Computed values

Task: estimate the rVV10 result for NiPt3O8 in R-3m.
Answer: atomic volume 12 Å³/atom

Task: estimate the r2SCAN meta-GGA result for titanium at the chromium position in CrMoWC3 in P-6 (1 in 6).
Answer: energy of substitution -0.7 eV

Q: What does HSE06+D3(BJ) give for the neutral bismuth vacancy in BiSb2Te4 in R-3m (28-atom cell)?
A: The DOS near EF (about ±0.4 eV) is 0.206 states/eV per atom.

Q: What does r2SCAN meta-GGA give for InAu5Y4 in P4/mmm?
A: The atomic volume is 23 Å³/atom.

Q: What does WC give for sulfur at the phosphorus position (site 4 of 4) in Zr7P4 in P-1 (1 in 16)?
A: The DOS near EF (about ±0.4 eV) is 0.679 states/eV per atom.

Q: What does TM give for PtK2H4 (100) in P42/mnm (13.9 Å film)?
A: The ionization energy is 4.7 eV.

Task: estimate the vdW-DF result for B-Ta2O5 in C2/c (remark: doubtful: it includes the strain energy of another functional's geometry).
Answer: formation energy from the elements -3.2 eV per atom
As measured, Ta2O5 (phase not stated) has a formation enthalpy of -2091.6 kJ/mol, or -3.0969 eV/atom (298 K).

Q: What does r2SCAN meta-GGA give for AgAu4Mn (101) in P4/mmm (6.3 Å film) (remark: not the ground state)?
A: The surface formation energy is 1.2 J m-2.

Task: estimate the MACE-MPA-0 (machine-learned potential) result for CoHfSi in I4/mmm.
Answer: lowest zone-center optical phonon frequency (negative if imaginary) 87.69 cm⁻¹

Q: What does AM05 give for neutral antisite hafnium on the iridium sublattice in IrMoZrHf in F-43m (32-atom cell, from the pure elements) (remark: doubtful: it includes the strain energy of another functional's geometry)?
A: The defect formation enthalpy ΔHf is 1.7 eV.

Q: What does r2SCAN+D3(BJ) give for the (100) surface of Mg8Bi in I4/mmm (9.7 Å film)?
A: The DOS near EF (about ±0.2 eV) is 0.418 states/eV per atom.

Q: What does HISS give for the neutral rhodium vacancy (site 3 of 3) in Rh5IrMo2 in Amm2 (32-atom cell)?
A: The DOS near EF (about ±0.4 eV) is 0.537 states/eV per atom.

Q: What does DFT (PBEsol) give for lead at the silver position in IrAg2F6 in P-31m (16.7% Pb)?
A: The DOS near EF (about ±0.4 eV) is 0.651 states/eV per atom, the spin polarization near EF is -33.36 %, the total spin moment ms of the cell is 1.998 μB and the largest on-site spin moment is 0.362 μB.

Q: What does HISS give for CuNiCo in P4mm?
A: The DOS near EF (about ±0.2 eV) is 0.247 states/eV per atom, the spin polarization near EF is -20.82 % and the largest on-site spin moment is 2.173 μB.

Task: estimate the DFT (PBEsol) result for AlCoTi (100) in I4mm (4.2 Å film).
Answer: surface formation energy 2.6 J m-2

Q: What does r2SCAN meta-GGA give for ordered In0.6Ga0.4Sb (100) in I-4m2 (4.5 Å film)?
A: The EA is 4.0 eV.

Task: estimate the r2SCAN meta-GGA result for BiSn2CaSb in P21/m (remark: doubtful: it includes the strain energy of another functional's geometry).
Answer: excess enthalpy over a mechanical mixture of Cmcm CaSn2Bi2 and Cmcm CaSn2Sb2 -3.254 meV atom⁻¹

Q: What does HSE06 hybrid DFT give for PdNa2O3 in C2/m?
A: The calculated maximum bandgap in the neighbourhood of the Fermi energy is 2.746 eV and the calculated energy separation between the highest filled and lowest empty states is 2.746 eV.

Q: What does r2SCAN+rVV10 give for SnZnCo (010) in Ama2 (8.1 Å film) (remark: doubtful: the cells may be in different spin or electronic states, so their differences needn't come from the stated change)?
A: The surface formation energy is 1.3 J m-2.

Task: estimate the vdW-DF result for RuCaAsF (100) in P4/nmm (4.0 Å film).
Answer: EA 3.7 eV

Q: What does r2SCAN meta-GGA give for Cu2Pt3 in P4/m?
A: The lattice parameter a is 6.118 angstrom, the unit cell dimension c is 3.717 angstrom, the ρ is 17.00 g/cm3, the nearest-neighbor distance averaged over all atoms is 2.658 angstrom and the closest atom–atom distance is 2.650 angstrom.

Task: estimate the r2SCAN+D3(BJ) result for a freestanding sheet of Ga4In2Te3S3 in Cm (1 layer).
Answer: formation energy from the elements -0.5 eV per atom

Task: estimate the DFT (PBEsol) result for bromine at the selenium position in ordered PbS0.75Se0.25 in P-1 (1 in 4).
Answer: lattice parameter a 4.209 angstrom, lattice parameter b 9.430 angstrom, unit cell dimension c 11.17 angstrom, average bond length at the dopant site (6 nearest neighbors) 3.164 angstrom and volumetric strain based on volume per atom 0.686 %

Task: estimate the r2SCAN meta-GGA result for Nb2CoNi3 in P63/mmc (remark: doubtful).
Answer: lowest zone-center optical phonon frequency (negative if imaginary) 57.05 cm⁻¹